Computed values

aqueous [Zr(HPO4)(H2PO4)(OH)(H2O)4], pentagonal bipyramidal, singlet, ligand bound by 2 phosphoryl O, protonated at phosphoryl O ×3; ligand, in any protonation state: phosphate by B3LYP-D4/C-PCM with no outer waters → shortest bond length from Zr to the ligand's phosphoryl O 2.078 Å, longest bond length from Zr to the ligand's phosphoryl O 2.120 Å, bond length from Zr to hydroxide 1.952 Å, shortest bond length from Zr to water 2.276 Å, longest bond length from Zr to water 2.334 Å